Simulation summary

Compound & Space group & Case & Method & Result \\
\hline
hexagonal Ti$_2$V$_3$Ge$_3$ & P6$_3$/mcm & on the lattice of Hf3Ti2Ge3 & PBE & total magnetic moment per atom 0.34 Bohr magnetons per atom \\
rhombohedral SnMg$_2$GeO$_6$ & R3 & - & PBE0@PBE & calculated energy band gap 4.71 eV \\